DFT results

Q: What does PBEsol give for KLiTa2O6 (space group C2, no. 5) (under biaxial strain of +2% in the (010) plane)?
A: The first-shell K bond distance (max.) is 3.248 Å and the ε_zz (z normal to the (010) plane) is -1.403 %.

Task: estimate the PBEsol result for KRbFBr (space group Pmmm, no. 47).
Answer: first-shell K bond distance (max.) 3.796 Å